Computed values

* the reaction Mo((CH3)3CNH)((CH3)3CN)N* + H* → Mo((CH3)3CN)N* + (CH3)3CNH2* on Mo/N-terminated β-Mo2N(001): harmonic transition-state theory on r2SCAN+rVV10//rev-vdW-DF2 (remark: the same calculation in rev-vdW-DF2 missed its lab check on barriers; the barrier may be far too high, as the path may not begin at the reactant's lowest pose; only an estimate, as no saddle converged) 200 °C forward rate constant per site at unit coverages, log10(k/s⁻¹) -7.1, 300 °C forward rate constant per site at unit coverages, log10(k/s⁻¹) -3.3, 400 °C forward rate constant per site at unit coverages, log10(k/s⁻¹) -0.6
* cyclo[C(CH₂CH₃)(SiI)CHCHCHCH]* → EtCp* + SiI* on Co/Si-terminated CoSi₂(110): harmonic transition-state theory on r2SCAN+rVV10//rev-vdW-DF2 (remark: the same calculation in rev-vdW-DF2 missed its lab check on barriers; the barrier may be too low, as DFT didn't follow the whole path) log10 kf(200 °C) in s⁻¹ 4.8, log10 kf(300 °C) in s⁻¹ 6.3, log10 kf(400 °C) in s⁻¹ 7.4, log10 of the backward rate constant in site⁻¹ s⁻¹ at 300 °C and unit coverages 0.1
* AlClI₃* → AlClI₂* + I* step on the (101) face of Al/Cu-terminated θ-CuAl₂: harmonic transition-state theory on RPBE//rev-vdW-DF2 log10 kf(200 °C) in s⁻¹ 9.0, log10 kf(300 °C) in s⁻¹ 9.6, log10 kf(400 °C) in s⁻¹ 10.0, log10 of the backward rate constant in site⁻¹ s⁻¹ at 300 °C and unit coverages 2.0
* AlH(CH₃)₂* dissociation to AlH(CH₃)* and CH₃* on the Al-terminated Al₃Ta(110) surface at a precoverage of 5.7 I nm⁻², 1.4 nm² of surface per periodic cell: harmonic transition-state theory on RPBE//rev-vdW-DF2 (remark: an adsorbed state may be short-lived; the layer rearranges into a higher form than its reference, and a lower one may exist; only an estimate, as no saddle converged; further bonds break past the saddle) log10 kf(200 °C) in s⁻¹ 4.4, log10 kf(300 °C) in s⁻¹ 5.6, log10 kf(400 °C) in s⁻¹ 6.4
* the reaction IrCl(CO)3* + Al* → Ir(CO)3* + AlCl* on Ir(111) precovered with 11.6 Al per nm², 1.03 nm² cell: harmonic transition-state theory on RPBE//rev-vdW-DF2 (remark: the surface itself rearranges; an adsorbed state may be short-lived; it may split as it lands; the layer rearranges into a higher form than its reference, and a lower one may exist; the barrier may be too high, as the path starts above the reactants' lowest state; the search may have missed a lower arrangement of the layer; the path may rise further; only an estimate, as no saddle converged; may be too fast, as any rise to the separated fragments isn't counted) 200 °C forward rate constant per site at unit coverages, log10(k/s⁻¹) 1.5, 300 °C forward rate constant per site at unit coverages, log10(k/s⁻¹) 3.5, 400 °C forward rate constant per site at unit coverages, log10(k/s⁻¹) 4.8
* the reaction HfH(cyclo[CCHCHCHCH])(NH)* → HfH(cyclo[CCHCHCHCH])* + NH* on Hf/N-terminated HfN(100): harmonic transition-state theory on rev-vdW-DF2 (remark: this method missed its lab check on barriers) log10 kf(200 °C) in s⁻¹ -11.9, log10 kf(300 °C) in s⁻¹ -7.6, log10 kf(400 °C) in s⁻¹ -4.6, log10 of the backward rate constant in site⁻¹ s⁻¹ at 300 °C and unit coverages 9.8
* reaction Rh(hfac)(CO)2* → Rh(hfac)(CO)* + CO* on Rh(211) precovered with 5.6 CH3 per nm², 1.78 nm² cell, hfac: hexafluoroacetylacetonate: harmonic transition-state theory on r2SCAN+rVV10//rev-vdW-DF2 (remark: the same calculation in rev-vdW-DF2 missed its lab check on clean surfaces' barriers; the slab's lower magnetic state isn't used; may be too fast, as any rise to the separated fragments isn't counted) log10 kf(200 °C) in s⁻¹ 7.9, log10 kf(300 °C) in s⁻¹ 8.5, log10 kf(400 °C) in s⁻¹ 9.0, log10 of the reactive sticking coefficient at 300 °C, neglecting site blocking by the layer 0.0
* reaction Al(CH₃)₂Cl* → Al(CH₃)Cl* + CH₃* on Al/Co-terminated CoAl(110) precovered with 6.6 CH₃ per nm², 0.91 nm² of surface per periodic cell: harmonic transition-state theory on optB88-vdW//rev-vdW-DF2 (remark: the same calculation in rev-vdW-DF2 missed its lab check on clean surfaces' barriers; the layer rearranges into a higher form than its reference, and a lower one may exist; an adsorbed state may be short-lived; the barrier may be too high, as the path starts above the reactants' lowest state; the saddle has no imaginary mode on a rigid slab; may be too fast, as any rise to the separated fragments isn't counted) log10 kf(200 °C) in s⁻¹ 1.5, log10 kf(300 °C) in s⁻¹ 3.4, log10 kf(400 °C) in s⁻¹ 4.8
* step H₂O* → OH* + H* on DMBD-precovered Ru(0001) (1.3 DMBD/nm²), 1.59 nm² cell, dmbd: 2,3-dimethylbutadiene: harmonic transition-state theory on r2SCAN+rVV10//rev-vdW-DF2 (remark: the same calculation in rev-vdW-DF2 missed its lab check on clean surfaces' barriers) log10 kf(200 °C) in s⁻¹ 6.6, log10 kf(300 °C) in s⁻¹ 7.6, log10 kf(400 °C) in s⁻¹ 8.4, log10 of the backward rate constant in site⁻¹ s⁻¹ at 300 °C and unit coverages 3.2
* the reaction CH3N(CH3)CHCH* → N(CH3)2* + C2H2* on Al-terminated NiAl(100): harmonic transition-state theory on r2SCAN+rVV10//rev-vdW-DF2 (remark: the same calculation in rev-vdW-DF2 missed its lab check on barriers) log10 kf(200 °C) in s⁻¹ 8.8, log10 kf(300 °C) in s⁻¹ 9.9, log10 kf(400 °C) in s⁻¹ 10.6, log10 of the backward rate constant in site⁻¹ s⁻¹ at 300 °C and unit coverages 4.8
* the reaction CH3CHCH3* → CH3CCH3* + H* on Al-terminated Ni2Al3(10-11): harmonic transition-state theory on RPBE//rev-vdW-DF2 log10 kf(200 °C) in s⁻¹ 0.0, log10 kf(300 °C) in s⁻¹ 2.4, log10 kf(400 °C) in s⁻¹ 4.0, log10 of the backward rate constant in site⁻¹ s⁻¹ at 300 °C and unit coverages 2.8
* Si₂H₆* → SiH₃SiH₂* + H* on the Ni-terminated (100) surface of δ-Ni₂Si (b < a < c setting) with 2.9 PF₃/nm² preadsorbed, 1.05 nm² of surface per periodic cell: harmonic transition-state theory on optB88-vdW//rev-vdW-DF2 (remark: the same calculation in rev-vdW-DF2 missed its lab check on clean surfaces' barriers; the layer rearranges into a higher form than its reference, and a lower one may exist; it may split as it lands) log10 kf(200 °C) in s⁻¹ 12.9, log10 kf(300 °C) in s⁻¹ 12.9, log10 kf(400 °C) in s⁻¹ 13.0
* SiH₃N(CH₃)₂* → SiH₂N(CH₃)₂* + H* on Si-terminated RhSi(011) (MnP type, b < a < c) with 7.6 Cl nm⁻² preadsorbed, 1.58 nm² of surface per periodic cell: harmonic transition-state theory on r2SCAN+rVV10//rev-vdW-DF2 (remark: the same calculation in rev-vdW-DF2 missed its lab check on clean surfaces' barriers; the layer rearranges into a higher form than its reference, and a lower one may exist; may be too fast, as any rise to the separated fragments isn't counted) log10 kf(200 °C) in s⁻¹ 12.6, log10 kf(300 °C) in s⁻¹ 12.7, log10 kf(400 °C) in s⁻¹ 12.8, log10 of the reactive sticking coefficient at 300 °C, neglecting site blocking by the layer 0.0
* reaction CH4* → CH3* + H* on Si-terminated tetragonal MoSi2(112) precovered with 6.5 CH3 per nm², 1.24 nm² of surface per periodic cell: harmonic transition-state theory on r2SCAN+rVV10//rev-vdW-DF2 (remark: the same calculation in rev-vdW-DF2 missed its lab check on clean surfaces' barriers; the surface itself rearranges; the layer has a lower arrangement that the search missed; may include a further rebuilding of the surface) log10 kf(200 °C) in s⁻¹ -10.6, log10 kf(300 °C) in s⁻¹ -6.9, log10 kf(400 °C) in s⁻¹ -4.3
* the reaction Co(iPr-amd)2* → Co(CH3CH(CH2)NC(CH3)NCH(CH3)CH3)(iPr-amd)* + H* on Co/Si-terminated CoSi(100) precovered with 3.8 I per nm², 1.56 nm² cell, iPr-amd: N,N'-diisopropylacetamidinate: harmonic transition-state theory on r2SCAN+rVV10//rev-vdW-DF2 (remark: the same calculation in rev-vdW-DF2 missed its lab check on clean surfaces' barriers; the energy of spin polarization is rev-vdW-DF2's; the barrier may be too high, as the path starts above the reactants' lowest state; the search may have missed a lower arrangement of the layer; the slab's lower magnetic state isn't used; may be too fast, as any rise to the separated fragments isn't counted; may be off by tenths of an eV, from the treatment of spin; may be bound too weakly, as this method favours another spin) log10 kf(200 °C) in s⁻¹ 6.0, log10 kf(300 °C) in s⁻¹ 7.1, log10 kf(400 °C) in s⁻¹ 7.8
* SiH₂I₂(ad) → SiHI₂(ad) + H(ad) on Ni/Si-terminated NiSi(111) precovered with CO at 8.6 × 10¹⁴ cm⁻², 1.16 nm² of surface per periodic cell: harmonic transition-state theory on r2SCAN+rVV10//rev-vdW-DF2 (remark: the same calculation in rev-vdW-DF2 missed its lab check on clean surfaces' barriers; the surface itself rearranges; it may split as it lands; the layer rearranges into a higher form than its reference, and a lower one may exist; the barrier may be too low, as DFT didn't follow the whole path) log10 kf(200 °C) in s⁻¹ -8.3, log10 kf(300 °C) in s⁻¹ -4.7, log10 kf(400 °C) in s⁻¹ -2.1
* reaction MoH2Cp2* → MoH2(Cp)* + (Cp)* on Mo(110) precovered with 10.3 CO per nm², 1.75 nm² of surface per periodic cell: harmonic transition-state theory on optB88-vdW//rev-vdW-DF2 (remark: the same calculation in rev-vdW-DF2 missed its lab check on clean surfaces' barriers; an adsorbate's ring lies on the surface, and has nearly left its metal; an adsorbed state may be short-lived; the saddle has no imaginary mode on a rigid slab; may be too fast, as any rise to the separated fragments isn't counted) log10 kf(200 °C) in s⁻¹ 7.0, log10 kf(300 °C) in s⁻¹ 8.1, log10 kf(400 °C) in s⁻¹ 8.8
* the reaction SiCl(CH3)3* → SiCl(CH3)2* + CH3* on Cu(111): harmonic transition-state theory on optB88-vdW//rev-vdW-DF2 (remark: the same calculation in rev-vdW-DF2 missed its lab check on barriers; a lower path, on which other bonds change too, may exist; only an estimate, as no saddle converged) log10 kf(200 °C) in s⁻¹ -5.0, log10 kf(300 °C) in s⁻¹ -2.2, log10 kf(400 °C) in s⁻¹ -0.2, log10 of the backward rate constant in site⁻¹ s⁻¹ at 300 °C and unit coverages 3.8, log10 γ at 300 °C, γ = reaction probability per gas-surface collision -13.3
* *Ta(CH₃O)₂(NH₂) → *Ta(CH₃OH)(CH₃O)(NH) on ε-TaN(10-11) (N-terminated): harmonic transition-state theory on RPBE//rev-vdW-DF2 log10 kf(200 °C) in s⁻¹ -2.3, log10 kf(300 °C) in s⁻¹ 0.3, log10 kf(400 °C) in s⁻¹ 2.1, log10 of the reverse rate coefficient in s⁻¹ at 300 °C 8.9
* CH₂N* → HCN* + H* step on Al-terminated D0₂₃-ZrAl₃(110): harmonic transition-state theory on r2SCAN+rVV10//rev-vdW-DF2 (remark: the same calculation in rev-vdW-DF2 missed its lab check on barriers) log10 kf(200 °C) in s⁻¹ 0.6, log10 kf(300 °C) in s⁻¹ 2.7, log10 kf(400 °C) in s⁻¹ 4.3, log10 of the backward rate constant in site⁻¹ s⁻¹ at 300 °C and unit coverages 7.8
* reaction AlH3(N(CH3)3)* → AlH2(N(CH3)3)* + H* on Al/Ir-terminated IrAl(110) precovered with 2.9 PF3 per nm², 1.02 nm² of surface per periodic cell: harmonic transition-state theory on optB88-vdW//rev-vdW-DF2 (remark: the same calculation in rev-vdW-DF2 missed its lab check on clean surfaces' barriers; a bond is so stretched that an adsorbate may be little more than its pieces; it may split as it lands; may be too fast, as any rise to the separated fragments isn't counted) log10 kf(200 °C) in s⁻¹ 10.7, log10 kf(300 °C) in s⁻¹ 11.1, log10 kf(400 °C) in s⁻¹ 11.4
* bond scission Si₃H₈* → SiH₃SiHSiH₃* + H* on Ru/Si-terminated CsCl-structure RuSi(110) bearing 2.1 coadsorbed trimethylenemethane per nm², 0.97 nm² cell, tmm: trimethylenemethane: harmonic transition-state theory on optB88-vdW//rev-vdW-DF2 (remark: the same calculation in rev-vdW-DF2 missed its lab check on clean surfaces' barriers; an adsorbate has partly split; it may split as it lands; the barrier may be far too high, as the path may not begin at the reactant's lowest pose) log10 kf(200 °C) in s⁻¹ 3.2, log10 kf(300 °C) in s⁻¹ 5.3, log10 kf(400 °C) in s⁻¹ 6.8
* CH₃C(C)C(CH)CH₃* dissociation to CH₃C(C)C(C)CH₃* + H* on the RuAl(110) surface exposing both Al and Ru: harmonic transition-state theory on optB88-vdW//rev-vdW-DF2 (remark: the same calculation in rev-vdW-DF2 missed its lab check on barriers) log10 kf(200 °C) in s⁻¹ 12.0, log10 kf(300 °C) in s⁻¹ 12.2, log10 kf(400 °C) in s⁻¹ 12.4, log10 of the backward rate constant in site⁻¹ s⁻¹ at 300 °C and unit coverages 8.8
* the reaction CH2NC* → CH2* + CN* on Si-terminated Mo5Si3(110): harmonic transition-state theory on optB88-vdW//rev-vdW-DF2 (remark: the same calculation in rev-vdW-DF2 missed its lab check on barriers) log10 kf(200 °C) in s⁻¹ 0.5, log10 kf(300 °C) in s⁻¹ 2.5, log10 kf(400 °C) in s⁻¹ 4.0, log10 of the backward rate constant in site⁻¹ s⁻¹ at 300 °C and unit coverages -1.6